Calculated properties

HSE06 predicts that a carbon-for-aluminum substitution in 2H-AlN (in its lowest form at each charge) (remark: not checked against measurements) has a lowest of the three principal elastic dipole components, charge +1, Fermi level pinned to the VBM (positive = lattice dilation) of -20.7 eV, a second-largest principal value of the elastic dipole tensor Pij at q = +1 with the Fermi level at the valence band edge (positive sign for expansion) of -20.7 eV and a maximum eigenvalue of the elastic dipole tensor Pij for q = +1 and EF = E_VBM (positive = expansive) of -10.3 eV.